At the r2SCAN+DMFT at 600 K level, Ca3Ti2O6 [C2/m, #12] (double counting: following, bands: r2scan, kelvin: 600) shows a share of one kind of magnetic ion in the states at the poorer edge of the gap by DMFT of 87 %. At the r2SCAN+DMFT at 600 K level, Ti5O8 [Cmcm, #63] (double counting: following, bands: r2scan, kelvin: 600) shows a share of one kind of magnetic ion in the states at the poorer edge of the gap by DMFT of 0.00 %. According to PBEsol+DMFT at 600 K, FeO [Immm] (double counting: following, bands: pbesol, kelvin: 600) has a share of one kind of magnetic ion in the states at the poorer edge of the gap by DMFT of 0.00 %. At the PBEsol+DMFT at 600 K level, GdRuO3 [Pnma, #62] (double counting: following, bands: pbesol, kelvin: 600) shows a share of one kind of magnetic ion in the states at the poorer edge of the gap by DMFT of 0.00 %. At the r2SCAN+DMFT at 600 K level, VSe [P63/mmc, #194] (double counting: following, bands: r2scan, kelvin: 600) shows a share of one kind of magnetic ion in the states at the poorer edge of the gap by DMFT of 86 %.